At the transition-state theory on HSE06-D3(BJ)//r2SCAN+rVV10 level, the reaction N-H* + HfCp2Me2 → N-Hf(C5H5)2Me* + CH4 (HfCp2Me2 = bis(cyclopentadienyl)dimethylhafnium) at a full inhibitor layer of acetylacetone (enol) (bound by Hacac + NH2* → C5H7O2* + NH3; 3.4 per nm²) on a-Si₃N₄ slab terminated by NH₂ (4.3 nm⁻²) and NH (4.3 nm⁻²) (1.16 nm² supercell, gas pressure 10 Pa) (remark: not checked against measurements; from a constrained structure, not a true saddle; its edge-sharing tetrahedra may be unusually reactive; one patch of a glass that a learned potential made; the slab has a lower form; with estimated vibrations) shows a common logarithm of the forward reaction rate coefficient (per second, from the adsorbed state) at 250 °C of -67.4.
At the TASK level, ZrCo₂Si₂ [I4/mmm] (remark: not checked against measurements) shows a (ρ₀λ)_a, constant mean free path of 16.9 ×10⁻¹⁶ Ω m², a c-axis ρ₀λ figure of merit in the constant-mean-free-path approximation of 8.66 ×10⁻¹⁶ Ω m² and a direction-averaged ρ₀λ product (constant mean free path approximation) of 12.8 ×10⁻¹⁶ Ω m².
According to ωB97M-V/SMD//B3LYP-D4 with 12 explicit outer waters, [Ni(H₂O)₆]²⁺ + CN⁻ = [Ni(CN)(H₂O)₅]⁺ + H₂O (aqueous) (ligand, in any protonation state: cyanide) (remark: this method missed its lab check; the method's mean absolute error on like measurements is 1.8 log units) has a base-10 logarithm of the binding constant K at 25 °C of 9.8 and a standard free energy of reaction (ΔG°_r, 25 °C) of -55.9 kJ/mol.
At the scalar-relativistic CCSD(T) level, an isolated pair of neutral Au and Bi atoms (lowest electronic state found, head-on collision, by centre-of-mass energy) (remark: not checked against measurements; lacks spin-orbit coupling, which matters here) shows a distance of closest approach at 1 eV of 2.070 Å, a distance of closest approach at 3 eV of 1.980 Å, a distance of closest approach at 10 eV of 1.808 Å, a distance of closest approach at 30 eV of 1.594 Å and a distance of closest approach at 100 eV of 1.329 Å.
According to r2SCAN+rVV10, wurtzite AlN with Zn on 16.7% of the cation sites and Ta on 8.33% of the cation sites (stress-free, one quasi-random Al36Zn8Ta4N48 cell, uniform polarization reversal through the layered hexagonal structure) (remark: this method missed its lab check; real films switch at far lower fields) has an intrinsic E_c from the steepest slope of the path (forward) of 25.9 MV/cm and an intrinsic coercive field from max. dE/dP along the path, backward switching of 25.5 MV/cm.
At the ωB97M-V/SMD//B3LYP-D4 level, the first intermediate in the aqueous cleavage of the Si-C bond of SiF3-CH3 (a cluster model of a low-k organosilicate) by HF2⁻ (4 further explicit waters, etchant at 1 mol/L, associative path; at this point: adduct) shows a Wiberg bond index of the Si–C bond to the leaving group of 0.79, an IAO charge on the central Si atom of 1.94 e and an intrinsic atomic orbital (IAO) charge of the departing carbon of -0.94 e.
At the r2SCAN ΔSCF on r2SCAN+rVV10 geometries level, a surface Ir atom (bonded to H and 9 Ir, and to P of the adsorbate; 0.2 Å above the adsorbate-free surface's top heavy atom) beside reacted PH3 (split into PH2 (on Ir) and H (on Ir)) on uncovered (111) face of iridium (at a coverage of 0.98/nm²) (remark: its lab check passed, but had no case like this; other products may be lower) shows an Ir 4f7/2 core-level binding energy (CLBE, Fermi-level reference, aligned to one measured peak) of 60.64 eV, an Ir 4f7/2 binding energy shift relative to the substrate peak of -0.17 eV, an initial-state contribution to the substrate-referenced iridium 4f7/2 binding-energy shift of -0.35 eV and a relaxation contribution to the Ir 4f7/2 chemical shift with respect to the substrate peak of 0.18 eV.
At the dielectric-dependent range-separated hybrid r2SCAN level, C on Se's site in free-standing monolayer 1T-HfSe2 (remark: depends on the cell's size; one charge is never the lowest in HSE06 (negative U); a charge is only barely stable; such values missed their lab check) shows a (0/-1) level relative to the valence band maximum of 0.77 eV, a (0/-1) level's depth below the conduction band minimum of 1.29 eV and an absolute (0/-1) transition level (vacuum level = 0) of -5.72 eV.
According to RPBE ΔSCF on r2SCAN+rVV10 geometries, an N atom (bonded to 2 C and Si) of intact adsorbed SiMe3(NEt2) on Ru(0001), with a quarter layer of O in hcp hollows (2×2) (coverage 0.99 per nm²) (remark: not checked against measurements; the hole is probably overscreened in this small cell) has a core-level N 1s binding-energy shift (relative to N bonded to 2 C and Si in gaseous SiMe3(NEt2), after adding the adsorbate-free surface's work function) of -0.23 eV.
At the DFT (r2SCAN) level, the H interstitial in fluorite calcium difluoride (minimum-energy configuration at every charge state) (remark: not checked against measurements) shows a relaxation volume at charge -1, Fermi level at the top of the valence band of 7.9 Å³, a relaxation volume for q = -1, E_F at the CBM of -2.9 Å³, a change in formation energy per unit tensile biaxial strain in the (001) plane for charge state -1 with the Fermi level at the valence band maximum of -63 meV/% and a formation energy strain slope, uniaxial tension ∥ [110], q = -1, E_F − E_VBM = 0 of -17 meV/%.
According to r2SCAN-D4//ωB97X-D3(BJ), the gas-phase dissociative electron attachment e⁻ + Mo(OMe)3 → Mo(OMe)2 + OCH3⁻ (remark: not checked against measurements; a ground state's spin is unsure) has an E_th (thermochemical, 0 K) of 2.82 eV.
According to r2SCAN+rVV10, an N atom (bonded to O and N, and to Rh of the surface) of intact adsorbed N2O on uncovered (111) face of rhodium (at a coverage of 1.01/nm²) (remark: at best metastable, as a reacted form is lower) has a length of the N–O bond of 1.20 Å, a d_N-N of 1.35 Å, a d(N–Rh_surf) of 1.96 Å and a Δz above the uppermost heavy atom of the adsorbate-free surface of 1.9 Å.
At the PBEsol on HSE06 geometries level, substitutional Y on the Hf site neighboring an O monovacancy in monoclinic hafnium dioxide [P2₁/c] (charge 0, spin 1/2, on the O site with 3 Hf at a mean 2.08 Å, about C1 symmetry, nucleus: O with 2 Hf at 2.02 to 2.04 Å and 1 Y at 2.23 Å, 3.68 Å from the atom with the most spin) shows an isotropic ¹⁷O HFCC of -6.05 MHz, an electron–nuclear dipolar coupling constant T for ¹⁷O (A∥ = A_iso + 2T) of -1.63 MHz, an oxygen-17 quadrupole coupling constant (QCC) of 1.24 MHz and a Voronoi spin population of the atom of 0.029 electrons.
At the r2SCAN on HSE06 geometries level, substitutional C on the O site neighboring substitutional N on the O site in beta-gallia (charge 0, spin 1/2, on the O site with 3 Ga at a mean 1.87 Å and the O site with 3 Ga at a mean 1.87 Å, about Cs symmetry, nucleus: C with 1 N at 1.43 Å and 3 Ga at 2.01 to 2.06 Å, part of the defect and with the most spin) (remark: this charge is never the stable one; in a test radical the isotropic part was over 25% off the all-electron value) shows a ¹³C Fermi contact term a of 87.4 MHz and a dipolar ¹³C hyperfine coupling constant T (A∥ = a_iso + 2T) of 50.4 MHz.
At the PBE0-D3(BJ)//ωB97X-D3(BJ) level, the gas-phase dissociative ionization e⁻ + ZrCl3(NHtBu) → ZrCl2(NHtBu) + Cl⁺ + 2 e⁻ (remark: not checked against measurements) shows an E_th (thermochemical, 0 K) of 17.96 eV.
At the ωB97M-V//r2SCAN+rVV10 level, the etch step (*Si)SiF3 + HF(g) → *SiH + SiF4(g) (HF breaking the last Si-Si back bond; once the site has reacted with 2 HF) on H-terminated Si₀.₅Ge₀.₅(100)-(2×1) surface with one H per dimer atom (one Si at the site starts with bonds of 1.58, 1.59 and 1.59 Å to F and 2.33 Å to another Si, simulation cell of 1.22 nm²) (remark: not checked against measurements; one random arrangement of the alloy) shows an energy of adsorption before the reaction step (negative if bound) of -0.28 eV, an energy change of reaction, separated reactants to products after desorption of -1.50 eV, a reaction energy before product desorption, relative to the separated reactants of -1.80 eV and a desorption energy of the product molecule of 0.30 eV.
According to ωB97M-V/SMD//B3LYP-D4, the second intermediate in the aqueous cleavage of the Si-O bond of Si(OH)2-O in the ring Si(OH)2O(SiH2O)3 (a cluster model of SiO2) by water (3 further explicit waters, in pure water, associative path; at this point: adduct) has a Wiberg bond index of the Si–O bond to the leaving group of 0.61, an IAO charge on the central Si atom of 1.87 e and an intrinsic atomic orbital (IAO) charge of the departing oxygen of -1.01 e.
At the DFT (PBEsol) level, wurtzite GaN with Lu on 16.7% of the cation sites ((0001) film at +1% biaxial strain, one quasi-random Ga40Lu8N48 cell) (remark: not checked against measurements) shows a longitudinal bulk acoustic wave velocity along the c axis, open circuit of 6.40 km/s.
According to r2SCAN+rVV10, a C atom (bonded to 3 H and N; one of 3 alike) of intact adsorbed NMe3 on clean TiN(100) surface (at a coverage of 0.86/nm²) has a shortest C-H bond distance of 1.09 Å, a longest C–H bond of 1.10 Å, a length of the C–N bond of 1.47 Å and a Δz above the uppermost heavy atom of the adsorbate-free surface of 2.9 Å.
At the PBE0-D3(BJ)//ωB97X-D3(BJ) level, the dissociation of IrF₂(OH) into IrF(OH) and F in the gas phase (remark: not checked against measurements) shows a BDE at 0 K of 3.44 eV.
According to B3LYP-D4/C-PCM, the intermediate in the aqueous cleavage of the Si-H bond of Si(OSiH3)(SiH3)2-H (a cluster model of silicon's native oxide) by F⁻ (3 further explicit waters, etchant at 1 mol/L, associative path; at this point: adduct) has a distance between the central Si and the leaving H of 1.481 Å, a Si–F distance to the incoming group of 2.360 Å and an angle between the newly formed bond and the leaving-group bond of 79 °.
At the DFT (r2SCAN) level, tetragonal (P42/nmc) Hf0.5Zr0.5O2 with Sc on 12.5% of the cation sites and Nb on 12.5% of the cation sites (stress-free, one quasi-random Hf12Zr12Sc4Nb4O64 cell) (remark: not checked against measurements) shows a tr(ε_∞)/3 of 5.00.
At the r2SCAN on HSE06 geometries level, substitutional La on the Zr site in monoclinic zirconium oxide [P2₁/c] (charge 0, spin 1/2, about C1 symmetry, nucleus: Zr with 7 O at 2.03 to 2.33 Å, 3.93 Å from the atom with the most spin) (remark: a lower, rearranged state exists) shows a quadrupole interaction constant eQV_zz/h for zirconium-91 of 23.0 MHz and a Voronoi spin population of the atom of 0.004 electrons.
At the ωB97M-V/SMD//B3LYP-D4 level, the aqueous cleavage of the Ge-O bond of GeCl2(OH)-OGeH3 (a cluster model of GeO2) by F⁻ (3 further explicit waters, etchant at 1 mol/L, associative path) (remark: this method missed its lab check) shows an E_el(INT3, adduct) − E_el(separated reactants) of -78.8 kJ/mol, an E_elec rel. to isolated reactants (TS4, Ge-O breaking) of -66.1 kJ/mol and an E_el(product complex) − E_el(separated reactants) of -84.2 kJ/mol.